Simulation summary

Q: What does WC give for discandium trisulfide (Sc₂S₃) (C2/m) (uniaxial strain ε = -1.5% along [010])?
A: The volume per atom is 20.5 Å3/atom.

Task: estimate the r2SCAN meta-GGA result for ScGaCO (R-3m).
Answer: volume per atom 11.9 Å3/atom

Task: estimate the r2SCAN meta-GGA result for NiCo2Sn2 (P3m1).
Answer: volume per atom 15.1 Å3/atom

Task: estimate the PET-OMAD-S (machine-learned potential) result for Cd₃ZnSeTe₃ (Pmm2).
Answer: volume per atom 31.1 Å3/atom